Simulation summary

| compound | space group | system | functional | remark | result | experiment |
|---|---|---|---|---|---|---|
| Sn2GeSi | P21/m, No. 11 | - | DFT (PBEsol) | - | lowest optical phonon at the zone centre (negative if imaginary) 42.47 cm⁻¹ | - |
| Al4P3As | Cm, No. 8 | -3.6% [010] uniaxial strain, lateral dimensions fixed | GLLB-SC | doubtful | electron effective mass 0.33 m_e | - |
| CdZnO2 | P3m1, No. 156 | - | MACE-MPA-0 (machine-learned potential) | - | elastic constant C44 18.49 GPa; Poisson's ratio (Hill average) 0.389; longitudinal speed of sound in a polycrystal 4.850 km/s; transverse speed of sound in a polycrystal 2.066 km/s; elastic Debye temperature 284.5 K | - |
| trigonal Te | P3121 | +2% uniaxial strain along [11-20] | PBE+D3(BJ) | - | lattice constant a 4.315 Å; lattice constant c 5.941 Å; density 6.555 g/cm³; mean distance to the nearest neighbour 2.911 Å; shortest distance from Te to its first shell of neighbours 2.911 Å; longest distance from Te to its first shell of neighbours 2.917 Å | unstrained Te (A8 (Se type), hexagonal, P3121): a = 4.457, c = 5.927 Å (298 K); unstrained Te (metallic, P3121): density = 6.25 g/cm³ (293 K) |
| NiAl5 | C2/m | - | DFT (PBE) | - | density of states within about 0.2 eV of the Fermi level 0.385 states/eV per atom | - |
| Ba2RuTaO6 | P4/mmm | - | DFT (PBE) | - | density of states within about 0.2 eV of the Fermi level 0.277 states/eV per atom; spin polarisation near the Fermi level -38.44 %; largest spin moment on one atom 0.828 μB | - |
| GeSb2Te4 | I-4m2, No. 119 | - | DFT (PBEsol) | - | density 6.384 g/cm³; mean distance to the nearest neighbour 2.968 Å; lattice constant a 6.015 Å; lattice constant c 11.89 Å; mean distance from the Sb site to its 6 nearest neighbours 3.018 Å | GeSb2Te4 (stable, layered, R-3m): density = 6.467 g/cm³ (calculated from lattice parameters) |
| Al2PSb | P-4m2 | +2.4% uniaxial strain along [100] | DFT (PBE) | without LO-TO splitting | highest zone-center phonon 372 cm-1 | - |